Simulation summary

Si(100)-(2×1), with one H on each dimer atom, Cl atom (in Cl2HMoO; bonded to Mo; one of 2 alike) of reacted MoO2Cl2 (split into Cl2HMoO (with H from the slab, on Si) and O (on Si)), coverage 0.85 per nm² by r2SCAN ΔSCF on r2SCAN+rVV10 geometries (remark: not checked against measurements; other products may be lower) → initial-state component of the Cl 2p3/2 binding energy shift with respect to Cl bound to Mo in gaseous MoO$_2$Cl$_2$ -0.79 eV
bare amorphous InGaZnO$_4$ substrate, Cl atom (bonded to O and Zn of the surface) of reacted Cl2 (split into Cl (on Zn) and Cl (on O and Zn)), coverage 0.86 × 10¹⁴ cm⁻² by r2SCAN ΔSCF on r2SCAN+rVV10 geometries (remark: not checked against measurements; one small patch, and a learned potential made the glass; other products may be lower) → initial-state contribution to the Cl 2p3/2 core-level shift relative to Cl bonded to Cl in gas-phase Cl$_2$ 1.53 eV
0.25 ML O(hcp)/Ru(0001)-(2×2), Cl atom (in a molecule with no bond to the surface; bonded to 2 F) of intact adsorbed ClF3, coverage 0.99 × 10¹⁴ cm⁻² by r2SCAN ΔSCF on r2SCAN+rVV10 geometries (remark: not checked against measurements; partly dissociated, with a bond stretched by over 18%; at best metastable, as a reacted form is lower) → initial-state Cl 2p3/2 binding energy shift (vs. Cl bound to 3 F in gaseous ClF$_3$, work function of the adsorbate-free surface added) -0.94 eV
clean Rh(111) surface, Cl atom (bonded to Si; one of 2 alike) of intact adsorbed Si2Cl6, coverage 1.01 × 10¹⁴ cm⁻² by r2SCAN ΔSCF on r2SCAN+rVV10 geometries (remark: not checked against measurements; at best metastable, as a reacted form is lower) → ΔBE_initial(Cl 2p3/2) vs. Cl bonded to Si in Si$_2$Cl$_6$(g), with Φ of the adsorbate-free surface added 0.50 eV
dehydrated a-SiO$_2$ surface carrying free OH groups (1.4 per nm²) alongside strained, exposed Si atoms, Cl atom (bonded to Mo; Cl-Mo 2.30 Å; one of 2 alike) of intact adsorbed MoOCl4, coverage 0.69 × 10¹⁴ cm⁻² by r2SCAN ΔSCF on r2SCAN+rVV10 geometries (remark: not checked against measurements; one small patch, and a learned potential made the glass; the surface is metastable, as it has a lower form; at best metastable, as a reacted form is lower) → initial-state component of the Cl 2p3/2 binding energy shift with respect to Cl bound to Mo in gaseous MoOCl$_4$ 0.54 eV
Mo(110) with one threefold-site O atom per two top-layer Mo atoms (2×1 periodicity), Cl atom (bonded to Mo; Cl-Mo 2.26 Å) of intact adsorbed MoCl5, coverage 0.89 × 10¹⁴ cm⁻² by r2SCAN ΔSCF on r2SCAN+rVV10 geometries (remark: not checked against measurements; partly dissociated, with a bond stretched by over 18%; at best metastable, as a reacted form is lower) → ΔBE_initial(Cl 2p3/2) vs. Cl bonded to H in HCl(g), with Φ of the adsorbate-free surface added -0.34 eV
clean Cu(111) surface, Cl atom (bonded to Mo, and to Cu of the surface; one of 2 alike) of intact adsorbed MoCl5, coverage 1.14 × 10¹⁴ cm⁻² by r2SCAN ΔSCF on r2SCAN+rVV10 geometries (remark: not checked against measurements) → ΔBE_initial(Cl 2p3/2) vs. Cl bonded to H in HCl(g), with Φ of the adsorbate-free surface added -0.02 eV
bare Ge(100), with buckled dimers (p(2×2)), Cl atom (in BCl2; bonded to B; one of 2 alike) of reacted BCl3 (split into BCl2 (on Ge) and Cl (on Ge)), coverage 0.78 per nm² by r2SCAN ΔSCF on r2SCAN+rVV10 geometries (remark: not checked against measurements; other products may be lower) → initial-state component of the Cl 2p3/2 binding energy shift with respect to Cl bound to B in gaseous BCl$_3$ -0.07 eV
bare TiN(100), Cl atom (bonded to Al, and to Ti of the surface) of intact adsorbed AlMe2Cl, coverage 0.86 per nm² by r2SCAN ΔSCF on r2SCAN+rVV10 geometries (remark: not checked against measurements) → initial-state part of the Cl 2p3/2 shift (relative to Cl bonded to Al in gaseous AlMe2Cl, after adding the adsorbate-free surface's work function) -0.43 eV
bare NiAl(110), Cl atom (bonded to Mo) of intact adsorbed MoCl5, coverage 1.08 per nm² by r2SCAN ΔSCF on r2SCAN+rVV10 geometries (remark: not checked against measurements; may be in another magnetic state) → ΔBE_initial(Cl 2p3/2) vs. Cl bonded to H in HCl(g), with Φ of the adsorbate-free surface added -1.53 eV